Calculated properties

tetragonal Mn7GeN2 (P4/mmm, No. 123) by r²SCAN → magnetic moment 0.26 μ_B/atom